First-principles data

PET-MAD-S 1.6 (machine-learned potential) predicts that tetragonal Mg-Pd-Al compound Mg3Pd4Al (I4/mmm) has a K_0 of 103 GPa.
r²SCAN+rVV10 gives KHCl2 (P21/m) a K_0 of 10 GPa.
PET-OMat-S (machine-learned potential) gives tetragonal V-Co compound V3Co2 (P4/mmm) a K_0 of 190 GPa.
SevenNet-l3i5+D3(BJ) (machine-learned potential) gives tetragonal Rb5RhTeO2 (P4/mmm) a K_0 of 19 GPa.
r2SCAN gives tetragonal copper indium bismuth selenide (CuIn2BiSe2) (I-4m2) a K_0 of 49 GPa.
HSE06 gives CoPd7 (Fm-3m) (on the lattice of CoFe7) a K_0 of 368 GPa.
PBEsol predicts that tetragonal yttrium silver oxide (Y3AgO) (P4/mbm) has a K_0 of 89 GPa.
r2SCAN predicts that monoclinic cadmium mercury sulfide (Cd2HgS3) (Cc) has a K_0 of 61 GPa.
PET-MAD-S 1.6 (machine-learned potential) gives Hg3Zn2S5 (R3m) a K_0 of 61 GPa.
PBEsol predicts that cubic La-Ce-Mn-Al compound LaCeMn2Al6 (Fm-3m) has a K_0 of 96 GPa.
EAM (force field) predicts that tetragonal Fe-Co-Pt-Ni compound Fe3CoPtNi (P4mm) (remark: doubtful: it relaxed to a cell whose proportions differ from the given one's by over 8%) has a K_0 of 194 GPa.
PBEsol gives Mn4AgC2As (P-6m2) a K_0 of 176 GPa.
PBEsol gives monoclinic Ru-Al-Ga compound Ru2Al3Ga (C2) a K_0 of 181 GPa.
r2SCAN predicts that orthorhombic GaSbO4 (gallium antimonate) (Pnc2) has a K_0 of 216 GPa.
r2SCAN gives cubic Ti-Ag-Al compound TiAg2Al (Fm-3m) a K_0 of 127 GPa.
PET-MAD-S 1.6 (machine-learned potential) gives Be8HfSc3 (Fmmm) a K_0 of 87 GPa.